Simulation summary

Within r²SCAN, AlGaO3 in R32 is found to have an average volume per atom of 9.2 Å^3/atom.
Within r2SCAN+rVV10, Mo4SSe4Te3 in P3m1 (+3% biaxial strain in the (0001) plane, other dimensions held) (remark: without LO-TO splitting) is found to have a highest-frequency Γ mode without LO–TO splitting of 389 cm-1.
Within PBEsol, LiZnF3 in Pnma is found to have a theoretical minimum direct energy gap of 3.951 eV.
AgAsO3 in R3m was studied in rSCAN, where its formation energy from the elements equals -0.58 eV atom⁻¹.
Within rSCAN, mercurous iodide (HgI) in P6_3mc (remark: doubtful: it includes the strain energy of another functional's geometry) is found to have a formation energy from the elements of -0.11 eV atom⁻¹. In experiments on Hg2I2 (I4/mmm), the formation enthalpy is -121.34 kJ/mol, or -0.3144 eV/atom (298 K).
In2Ga2P3Sb in Pm was studied in SevenNet-0 (machine-learned potential), where its compression modulus equals 51 GPa.
NbMoReWS8 in Pmm2 was studied in PBE (remark: doubtful: it includes the strain energy of another functional's geometry), where its formation energy from the elements equals -0.84 eV atom⁻¹.
Within MACE-MPA-0 (machine-learned potential), In5Au2Sb7 in R3m is found to have a VRH shear modulus G of 8.63 GPa, a Young's modulus E in the Hill approximation of 24.25 GPa, a C11 of 68.90 GPa, a C12 of 35.03 GPa, a C13 of 27.56 GPa and a C33 of 64.41 GPa.
Within r²SCAN, Mo2As2O in R-3m (+3% uniaxial strain along [0001], other dimensions held) (remark: doubtful) is found to have a uniaxial stress (tension positive) of 4.491 GPa.
Within PBEsol, a two-dimensional structure of zinc iodide (ZnI2) (remark: without LO-TO splitting) is found to have a highest-frequency Γ mode without LO–TO splitting of 216 cm-1.
Within r²SCAN, Sr2CaCr2O7 in Cmcm is found to have a magnetic moment per atom of 0.00 μB/atom.
AuCuGe2 in P-3m1 (-1% biaxial strain in the (10-10) plane) was studied in PET-MAD-S 1.6 (machine-learned potential), where its average volume per atom equals 17.2 Å^3/atom.
Li7TaO6 in R3 was studied in PBE, where its theoretical minimum direct energy gap equals 4.875 eV.
Within PBE, LiAlTi2O6 in Pmm2 is found to have a first-shell Ti bond distance (max.) of 1.920 Å.
Within MACE-MPA-0 (machine-learned potential), copper (Cu) is found to have a highest phonon frequency at q = 0 for the cell used in the calculation of 232.2 cm-1.
Within mBJ, GeWO5 in Pm (remark: doubtful) is found to have an average electron effective mass of 1.06 m₀.
MnFe2Ni9 in P-3m1 (+1.5% uniaxial strain along [1-100]) was studied in PBEsol, where its magnetic moment per atom equals 1.19 μB/atom.
Within LDA, Zn3S2Se in I-4m2 (-1.5% biaxial strain in the (001) plane) is found to have an average volume per atom of 19.5 Å^3/atom.
Within RPBE, PbCd2S3 in Cc (-2.4% uniaxial strain along [010]) is found to have an average electron effective mass of 0.65 m₀.
Cu2MgMn3O8 in R-3m was studied in rSCAN, where its largest local magnetic moment (spin contribution) equals 3.034 μB.
ordered Ga0.5Al0.5N in P3m1 was studied in PBE, where its harmonic average of the effective mass of holes over crystal directions equals 0.682 m₀.
Within HSE06@PBE, GeBi4Te7 in P-3m1 is found to have a theoretical minimum direct energy gap of 0.677 eV. In the lab, it shows a band gap of 0.21 eV (electrical resistivity).
Ta4WMo3N8 in C2/m (+2.25% biaxial strain in the (010) plane) was studied in r²SCAN, where its lattice constant a equals 11.84 Å, its b equals 5.730 Å, its unit-cell parameter c equals 5.043 Å, its calculated density equals 12.70 g/cm^3, its average nearest-neighbor distance equals 2.216 Å and its minimum first-shell coordination distance d_min of Mo equals 2.225 Å.
Within HSE06@PBE, ordered Ge0.5Si0.5C in P3m1 (on the lattice of SnSiC2) is found to have a theoretical minimum direct energy gap of 3.701 eV.
SrMgBr4 in R-3m was studied in LDA, where its average electron effective mass equals 0.28 m₀.
MnCoFe6 in Pmm2 (at 16 GPa) was studied in CHGNet 0.3.0 (machine-learned potential), where its average volume per atom equals 9.7 Å^3/atom.
Cs2AgYBr6 in Fm-3m was studied in HSE03, where its theoretical minimum direct energy gap equals 4.816 eV.
Ni4GeSn in P-6m2 (at 7.5 GPa) was studied in r²SCAN, where its lattice constant a equals 4.079 Å, its unit-cell parameter c equals 5.056 Å, its calculated density equals 9.713 g/cm^3 and its average nearest-neighbor distance equals 2.389 Å.
Within vdW-DF-cx, Ga2NAs in Cm (+1% biaxial strain in the (001) plane, other dimensions held) is found to have a theoretical band gap of 0.00 eV.
Within GW (G₀W₀@PBE), BaTiO3 in Amm2 (-2.4% biaxial strain in the (001) plane, other dimensions held) is found to have a theoretical minimum direct energy gap of 3.550 eV. Experimentally, unstrained BaTiO3 (P4mm) has a smallest direct gap of 3.05 eV (298 K, optical absorption).
Within PBEsol, GaBNP in P3m1 (on the lattice of InBNP) is found to have an average nearest-neighbor distance of 1.846 Å and a ⟨dNN⟩ (Ga site, 3-fold coordination) of 2.061 Å.
Within PBE+U, CaCrFeO4 in Pmmn is found to have a magnetic moment per atom of 0.00 μB/atom.